{"formula": "LiBiSe3", "sg": "R-3c", "xc": "MACE-MPA-0 (machine-learned potential)", "remark": "doubtful: it relaxed to a cell whose proportions differ from the given one's by over 8%", "lowest optical phonon at the zone centre (negative if imaginary) [cm⁻¹]": -69.99}
{"formula": "TiCrO2Br2", "sg": "Pmm2", "case": "fixed TiCrO2Cl2 cell", "xc": "rVV10", "theoretical band gap [eV]": 0.00}